Task: estimate the r²SCAN+rVV10 result for I adsorbed on clean TiN(100), coverage 8.4 nm⁻² (cell area 0.71 nm²) (remark: from a provisional projection).
Answer: initial-state average ICOHP of the back bonds to N left unbroken, for surface Ti that gains 1 added I neighbours -3.52 eV and ICOHP_avg,after of retained Ti–N back bonds for surface Ti coordinated by 1 added I -3.34 eV

Q: What does r²SCAN+rVV10 give for Cl adsorbed on clean GaN(10-10), coverage 12.2 nm⁻² (cell area 0.99 nm²) (remark: a rebuilt layer, which a real surface needn't reach; from a provisional projection)?
A: The initial-state average ICOHP of the back bonds to N left unbroken, for surface Ga that gains 1 added Cl neighbours is -6.05 eV and the ICOHP_avg,after of retained Ga–N back bonds for surface Ga coordinated by 1 added Cl is -5.22 eV.

Q: What does r²SCAN+rVV10 give for initially bare ZrN(100), after replacing 4.8 N per nm² by 2 O each (cell area 0.84 nm²) (remark: a rebuilt layer, which a real surface needn't reach; from a provisional projection)?
A: The initial-state average ICOHP of the back bonds to N left unbroken, for surface Zr that gains 1 added O neighbours is -3.27 eV and the ICOHP_avg,after of retained Zr–N back bonds for surface Zr coordinated by 1 added O is -3.45 eV.

Q: What does r²SCAN+rVV10 give for an initially adsorbate-free β-Si3N4(0001) surface in a rearranged configuration, carrying adsorbed H at 9.3/nm² (cell area 1.50 nm²) (remark: a rebuilt layer, which a real surface needn't reach; from a provisional projection)?
A: The initial-state average ICOHP of the back bonds to N left unbroken, for surface Si that gains 1 added H neighbours is -8.58 eV and the ICOHP_avg,after of retained Si–N back bonds for surface Si coordinated by 1 added H is -7.84 eV.